GGA-PBEsol predicts that monoclinic Ni$_5$Ge$_3$ (C2/c) (+1% uniaxial strain along [001]) has a cell length a of 10.68 Å, a unit-cell edge length b of 6.642 Å, a length of lattice vector c of 6.348 Å, a mass density of 8.818 g cm⁻³, an average nearest-neighbor distance ⟨d$_{NN}$⟩ of 2.357 Å and a shortest center-to-vertex distance in the Ni coordination polyhedron of 2.328 Å.
GGA-PBEsol gives orthorhombic CoFeB$_2$ (Pmn2$_1$) (-0.75% biaxial strain in the (010) plane) a cell length a of 2.963 Å, a unit-cell edge length b of 5.264 Å, a length of lattice vector c of 3.894 Å, a mass density of 7.457 g cm⁻³, an average nearest-neighbor distance ⟨d$_{NN}$⟩ of 1.944 Å and a shortest center-to-vertex distance in the Co coordination polyhedron of 2.071 Å.
r²SCAN gives Pb3ZrTi2O9 (Pmm2) (+3% biaxial strain in the (010) plane) (remark: doubtful) an electron effective mass of 1.30 m_0.
HSEsol predicts that ordered Lu2In2Al0.5Ga0.5N5 (Pm, no. 6) has a calculated lowest direct band-gap energy E$_{dir}$ of 2.589 eV.